* bare CoSi2(111), ending in a Si-Co-Si trilayer, surface Si atom (bonded to 3 Co and 2 Si, and to Br and Ti of the adsorbate; 0.1 Å below the adsorbate-free surface's top heavy atom; one of 2 alike) beside intact adsorbed TiBr4, coverage 0.91 per nm²: r2SCAN+rVV10 (remark: partly dissociated, with a bond stretched by over 18%; at best metastable, as a reacted form is lower) length of the shortest silicon–cobalt bond 2.18 Å, longest Si–Co bond 2.30 Å, d_min(Si–Si) 2.55 Å, longest Si-Si bond distance 2.57 Å, distance from surface Si to the bonded Br atom of the adsorbate 2.47 Å, distance from surface Si to the bonded Ti atom of the adsorbate 2.87 Å